Calculated properties

Crystal; Space group; Case; Theory; Remark; Result
AlBN2; Cm; -0.75% biaxial strain in the (001) plane; DSH; -; calculated Eg (direct) 5.522 eV
SrLaGe4; I-4m2; -; r2SCAN+D3(BJ); -; electronic density of states near the Fermi level (within about 0.2 eV) 0.337 states/eV per atom
α-germanium(II) telluride; R3m; -; r2SCAN0; -; calculated Eg (direct) 1.691 eV
Zn5HgCdSe7; R3m; -; MACE-MPA-0+D3(BJ) (machine-learned potential); -; bulk modulus B 58 GPa
Sn2GeSiO6; R3; -; rVV10; without LO-TO splitting; top zone-centre optical mode 708 cm⁻¹
epsilon-Ti2N; P42/mnm; +1.5% uniaxial strain along [110]; SCAN; -; calculated band-gap energy 0.00 eV
Ti3Pt2CoAl3; P-62m; -; MACE-MPA-0 (machine-learned potential); -; "Hill shear modulus 54.79 GPa; VRH-averaged elastic modulus E 147.2 GPa; single-crystal elastic constant C11 264.2 GPa; single-crystal elastic constant C12 139.5 GPa; single-crystal elastic constant C13 138.2 GPa; single-crystal elastic constant C33 147.4 GPa"
Ru4Nb5Hf3; I4/mmm; uniaxial [001] strain of -1%; r2SCAN+D3(BJ)-ATM+SOC; -; average volume per atom 17.1 Å³/atom
V2CdMgO7; C2; -; PET-OMAD-S (machine-learned potential); -; bulk modulus B 93 GPa
Bi2SO6; Ccce; -; MACE-MPA-0 (machine-learned potential); -; softest optical mode frequency at q = 0 (negative if unstable) 51.36 cm⁻¹
Li4RbCsSb2; Pmm2; -; PBEsol; doubtful; "ε∞ (isotropic average) 6.706; orientationally averaged refractive index in the long-wavelength limit 2.590"
TiHfSe2Te2; P-3m1; uniaxial [11-20] strain of +1.5%; HSE06+D3(BJ); -; softest optical mode frequency at q = 0 (negative if unstable) 36.01 cm⁻¹